Calculated properties

compound; system; method; Al-N Wiberg bond order (bond to the leaving group); Al-F Wiberg bond order (new bond)
the first intermediate in the aqueous cleavage of the Al-N bond of Al(OH)2(H2O)-NHAl(OH)2(H2O) (a cluster model of AlN) by HF2⁻; "3 further explicit waters, etchant at 1 mol/L, a path on which the metal first binds the new group; at this point: with the bond whole and a new group other than water on the metal"; ωB97M-V/SMD//B3LYP-D4; 0.39; 0.47